First-principles data

ε-InSe (space group P-6m2), -1% biaxial strain in the (0001) plane by PBE+D3(BJ) => lattice strain Δd/d$_0$ of the (0001) planes 0.745 %
ZnCdSeTe (space group P3m1), ε$_{biax}$ = +0.5% in the (0001) plane by PBEsol => lattice strain Δd/d$_0$ of the (0001) planes -0.347 %
alpha-Ga$_2$O$_3$ (space group R$\bar{3}$c), ε$_{biax}$ = -1.5% in the (0001) plane by PBEsol => lattice strain Δd/d$_0$ of the (0001) planes 1.234 %
cobalt nickel silicide Co$_2$Ni$_3$Si$_{10}$ (space group R$\bar{3}$m), ε$_{biax}$ = +1.6% in the (0001) plane by PBEsol => lattice strain Δd/d$_0$ of the (0001) planes -1.036 %
Al$_5$GaPAs$_5$ (space group P3m1), ε$_{biax}$ = -2.25% in the (0001) plane by PBE => lattice strain Δd/d$_0$ of the (0001) planes 2.042 %
In2AlAsSb2 (space group P3m1), +1% biaxial strain in the (0001) plane by r2SCAN => lattice strain Δd/d$_0$ of the (0001) planes -0.567 %
SnSiGe$_2$ (space group R3m), ε$_{biax}$ = -0.8% in the (0001) plane by LDA => lattice strain Δd/d$_0$ of the (0001) planes 0.368 %
CdMgSTe (space group P3m1), ε$_{biax}$ = +1% in the (0001) plane by PBE => lattice strain Δd/d$_0$ of the (0001) planes -0.802 %